| compound | case | method | remark | zero-point correction to the activation barrier (from the adsorbed state) [eV] | zero-point correction to the transition-state energy (relative to the separated reactants) [eV] | zero-point correction to the adsorption energy before reaction [eV] | zero-point correction to the reaction energy (from the separated reactants to the separated products) [eV] |
|---|---|---|---|---|---|---|---|
| amorphous SiO2 with 4.1 OH per nm² | etch step (*O)SiF3 + HCl(g) → *OH + SiClF3(g) (HCl breaking the last Si-O back bond; once the site has reacted with 2 HF), at a site where one Si atom starts bonded to F at 1.56, F at 1.57, F at 1.57, O at 1.60 Å, 1.45 nm² cell | r²SCAN+rVV10 | one patch of a glass that a learned potential made; one site of one small amorphous model; the surface is metastable, as it has a lower form | 0.01 | 0.06 | 0.05 | 0.11 |
| (2×1) dimer reconstruction of silicon (100) bearing one chemisorbed hydrogen atom on each dimer atom | reaction Si-H* + Si2Cl6 → Si-Cl* + SiH(SiCl3)Cl2 (ligand's swap with surface hydrogen; SiCl3 = trichlorosilyl), slab area 1.18 nm² per cell | r²SCAN+rVV10 | - | -0.02 | -0.01 | 0.02 | 0.01 |